1. MnFePd2 [Cmmm, no. 65]: r²SCAN volume 14.3 Å³ per atom
2. Fr2HgO2 [I4/mmm]: r²SCAN volume 30.2 Å³ per atom
3. CrGe2 [Pnma, no. 62]: r²SCAN volume 15.5 Å³ per atom
4. FeAsO3 [R-3, no. 148]: r2SCAN+U+rVV10 volume 13.4 Å³ per atom
5. In3SnGeBiAs2 [R3m, no. 160]: r²SCAN volume 31.0 Å³ per atom
6. MnFe6In4SnO18 [P312, no. 149]: r2SCAN+U volume 11.7 Å³ per atom
7. Ta2Ru [I4/mmm, no. 139], ISPIN = 1: r²SCAN volume 16.5 Å³ per atom
8. MgSn2O5 [Cc, no. 9], ISPIN = 1: r2SCAN+U+rVV10 volume 11.8 Å³ per atom